{"formula": "CuPt-ordered GaP₀.₅As₀.₅", "case": "-1% biaxial strain in the (0001) plane", "xc": "DFT-PBEsol", "remark": "without LO-TO splitting", "ω_max(Γ) [1/cm]": 353}
{"formula": "S2 Sn1 Ta1 Te2", "sg": "P6̄m2, No. 187", "xc": "rev-vdW-DF2", "DOS near EF (about ±0.2 eV) [states/eV per atom]": 0.567}
{"formula": "Ga2 In1 N3", "sg": "Cm, No. 8", "xc": "PBE+D3", "remark": "doubtful", "directional harmonic mean hole mass ⟨1/mh*⟩⁻¹ [m0]": 0.257}
{"formula": "Cd1 Pb1 S2", "sg": "R3̄m, No. 166", "case": "on the lattice of PbCdSe2", "xc": "DFT-HSE06", "computed band gap [eV]": 1.62}
{"formula": "PbSrTi2O6", "sg": "Amm2", "xc": "DFT-PBEsol", "volume [Å³/atom]": 12.1}
{"formula": "ordered Sc₀.₈₇₅In₀.₁₂₅N", "sg": "R3̄m, No. 166", "case": "+2.25% shear strain between [0001] and [1-100]", "xc": "DFT-PBE", "remark": "doubtful: the gap is so narrow that the bands may be inverted", "directional harmonic mean hole mass ⟨1/mh*⟩⁻¹ [m0]": 0.396}
{"formula": "B2 Co1 Fe1", "sg": "I4̄m2, No. 119", "case": "+2% uniaxial strain along [100]", "xc": "DFT-PBEsol", "net spin moment [Bohr magnetons per atom]": 0.38}
{"formula": "InGaTe2", "sg": "P-6m2", "xc": "SevenNet-0+D3(BJ) (machine-learned potential)", "modulus of rigidity (Hill average) [GPa]": 8.59, "modulus of elasticity (Hill average) [GPa]": 23.13, "elastic stiffness coefficient c11 [GPa]": 51.56, "elastic stiffness coefficient c12 [GPa]": 22.78, "elastic stiffness coefficient c13 [GPa]": 12.34, "elastic stiffness coefficient c33 [GPa]": 36.10}